DFT results

Crystal & Symmetry & Case & Theory & Remark & Electronic density of states near the Fermi level (within about 0.4 eV) [states/eV per atom] \\
\hline
ordered Ge$_{0.5}$SiSn$_{0.5}$C & P3m1, #156 & - & GGA-PBEsol & - & 0.144 \\
ordered Ta$_{0.5}$Nb$_{0.5}$C & P3m1, #156 & Sc$_\text{Ta}$, 1 in 9 & GGA-PBE & - & 0.713 \\
HfTi$_{2}$N$_{3}$ & Immm, #71 & P$_\text{N}$ (site 2 of 2), 16.7% P & rev-vdW-DF2 & - & 0.419 \\
W$_{3}$Mo$_{2}$C$_{2}$P$_{3}$ & P3m1, #156 & Ta$_\text{Mo}$ (site 2 of 2), 16.7% Ta & r²SCAN & - & 0.329 \\
SiSn & R-3m & Sb substituting for Si, 1 in 14 & DFT-LDA & - & 0.255 \\
FeN & I-4m2 & neutral B interstitial, under +2.4% of biaxial strain in the (001) plane, 32-atom cell & DFT-LDA & - & 0.476 \\
Li2AuGa & F-43m & Pb substituting for Ga, 25% Pb & DFT-LDA & - & 0.265 \\
CdAgZn2 & Fm-3m & - & GGA-PBEsol & - & 0.196 \\
AgCuAl & Imm2 & - & GGA-PBEsol & - & 0.236 \\
Na4CaCS & P-6m2 & neutral Ca vacancy, 28-atom cell & r2SCAN+rVV10 & doubtful & 0.301 \\
NbWSe$_{2}$Te$_{2}$ & P$\bar{6}$m2, #187 & - & PBE+D3(BJ) & doubtful & 0.506 \\
LiAg$_{3}$ & P6$_{3}$/mmc, #194 & - & GGA-PBEsol & - & 0.294 \\
Li$_{2}$Pd$_{4}$ZnSn & R$\bar{3}$m, #166 & neutral Sn$_\text{Zn}$, 32-atom cell & GGA-PBEsol & - & 0.389 \\
orthorhombic nickel monogermanide & Pnma, #62 & - & PW91 & - & 0.304 \\
scandium monotelluride & P6$_{3}$/mmc, #194 & - & MS2 & - & 0.587 \\
Ni$_{6}$TlAlN$_{2}$ & P4/mmm, #123 & Zn$_\text{Ni}$ (12-fold site), 16.7% Zn & PW91 & - & 0.589 \\